Computed values

Cs6Te2SeS in P3 (on the lattice of Fr6Te2SeS) was studied in DD-RSH-CAM, where its calculated band gap Eg equals 3.71 eV.
Cu2CdGeSeTe3 in Cm (+1.5% biaxial strain in the (001) plane) was studied in r²SCAN (remark: doubtful: the gap is so narrow that the bands may be crossed or inverted), where its calculated band gap Eg equals 0.09 eV.
Within HSE, Be7CdS5Se3 in P3m1 (+1% isotropic strain within the (0001) plane) is found to have a calculated band gap Eg of 2.95 eV.
LiNaGeF6 in P312 was studied in B3LYP+SOC, where its calculated band gap Eg equals 9.00 eV.
BaO4IBr in Aea2 was studied in DD-r2SCANH, where its calculated band gap Eg equals 4.04 eV.
Within HISS, MoAs2 in C2/m (-1.6% biaxial strain in the (001) plane) is found to have a calculated band gap Eg of 0.00 eV. When unstrained MoAs2 (C2/m) is measured, the band gap is 0 eV (a metal, no gap).
Within TPSSh, SnHfO3 in P21/m (on the lattice of PbHfO3) is found to have a calculated band gap Eg of 2.66 eV.
Within r2SCAN+rVV10, Ga2Co in P4/mmm (-1% isotropic strain within the (110) plane) is found to have a calculated band gap Eg of 0.00 eV.
Tl3CuP2Te2 in P-4m2 (lattice fixed to that of CuIn3P2Te2) was studied in r²SCAN, where its calculated band gap Eg equals 0.00 eV.
Within B3PW91, BaPdO3 in P63mc (+2.4% uniaxial strain along [11-20], other dimensions held) is found to have a calculated band gap Eg of 3.60 eV.
Within DD-RSH-CAM+SOC, FeC4O4 in Ibam (lattice fixed to that of RuC4O4) is found to have a calculated band gap Eg of 5.00 eV.
Within HSEsol, Zn2Hg2PbSe5 in I-4m2 is found to have a calculated band gap Eg of 1.16 eV.